1. Ge, B–Bi complex (BGe–BiGe), at the measured lattice, charge 0, atom: B with 3 Ge at 2.13 Å and 1 Bi at 2.41 Å, part of the defect: PBEsol ΔSCF on r2SCAN geometries (remark: such values missed their lab check, which had only other elements; one k-point can split like atoms by about 0.3 eV) B 1s XPS chemical shift vs. B on the Ge site (q = -1) 0.38 eV
2. CH₃CHCH₂* → CH₂CHCH₂* + H* on Al/Co-terminated CoAl(110) with 6.6 preadsorbed AlCl per nm², surface cell area 0.91 nm²: rev-vdW-DF2 (remark: this method missed its lab check on clean surfaces' barriers; an adsorbed state may be short-lived; the layer rearranges into a higher form than its reference, and a lower one may exist) reverse activation energy relative to the separately adsorbed products 0.94 eV
3. amorphous gallium-zinc oxide (2:1 Ga:Zn), Ga atom (bonded to 4 O; 3.74 Å from the defect) at an O vacancy (charge 0; the missing O was bonded to 2 Ga and 1 Zn; nearest metals Ga at 1.5 Å, Ga at 1.6 Å, Zn at 3.3 Å, Ga at 3.3 Å and Ga at 3.5 Å): DFT (r2SCAN) (remark: such values missed their lab check; a learned potential made the glass) ⁷¹Ga C_Q -12.3 MHz, η (EFG) 0.19
4. O_i in a-In-Ga-O (In:Ga = 1:1), site whose q = 0 relaxed structure is a peroxide, cation distances 2.00 Å (Ga) and 2.16 Å (In) for one O, 2.22, 2.34 and 2.53 Å (all In) for the other: hybrid DFT (HSE06) (remark: a learned potential made the glass; not checked against measurements, and a related check on crystals missed; one site in one model; includes a lasting rearrangement of the glass) trap level Et − Ev (−2/0) 1.55 eV
5. interstitial H near the Al₂O₃/In-terminated InAs(001) interface, 2.1 Å into the InAs from interface 2, the lower cation-terminated (001) face of InAs against Al2O3, bonded to 1 As at charge +1, bonded to 1 In at charge -1, Fermi level at the VBM of InAs, against H2 molecules: hybrid DFT (HSE06) (remark: one site in one model; includes a wider rearrangement of the stack; a charge may be bound only by the small cell; not checked against measurements) formation energy for a defect charge of 0 0.84 eV
6. beta-Ga2O3 [C2/m], Zr on Ga's site next to a vacancy of Ga, on the Ga site with 4 O neighbours at a mean 1.84 Å and the Ga site with 4 O neighbours at a mean 1.84 Å, net spin 2 μB at charge +2 and 1 μB at charge +1: DD-r2SCAN + one-dimensional multiphonon theory with HSE06 coupling (remark: the same atoms are lower as another defect; one charge is never the lowest (negative U); the pair isn't bound at some charges; the carrier changes its orbital on the way; one vibration describes it poorly; the host also self-traps holes; from an extrapolated curve; other routes probably dominate; the repulsion is overstated; such values missed their lab check badly, and real capture can be far faster) hole capture cross-section σp at 300 K via direct multiphonon emission, defect charge q = +1 before capture 2.6e-20 cm²
7. F/a-HfO₂ at 6.7 F atoms nm⁻², surface Hf atom (bonded to 5 O and F, and to Cl of the adsorbate; 3.2 Å below the adsorbate-free surface's top heavy atom) beside reacted HCl (split into Cl (on Hf) and H (on O)), surface concentration Γ = 0.84 nm⁻²: r2SCAN ΔSCF on r2SCAN+rVV10 geometries (remark: its lab check passed, but had no case like this; one small patch, and a learned potential made the glass; the surface is metastable, as it has a lower form; other products may be lower; less sure for a transition metal in a compound) Hf 4f7/2 binding energy shift relative to the substrate peak 0.51 eV, initial-state contribution to the Hf 4f7/2 core-level shift relative to the substrate peak 0.44 eV, final-state term of ΔEB(Hf 4f7/2) relative to the substrate peak 0.07 eV
8. Co₂Si [Pnma, No. 62], randomly located oxygen interstitial defects (O_i), 3.1 per 100 host sites, ferromagnetic initial configuration: DFT-PBEsol (remark: any ferromagnetism of this host is weak, and may not be real) Fermi-level DOS per atom 0.77 states/(eV atom)